Calculated properties

When CH3CH2OH adsorbate on Ru(0001) with a preadsorbed chd density of 1.9 nm⁻² (1.59 nm² cell, chd: 1,3-cyclohexadiene) is calculated with rev-vdW-DF2, the d_min(O–Ru), adsorbate O to surface Ru is 2.34 Å, the longest C-H bond length in the adsorbate is 1.11 Å, the r(C–C) within the adsorbate is 1.51 Å, the r(C–O) within the adsorbate is 1.46 Å and the r(O–H) within the adsorbate is 0.99 Å.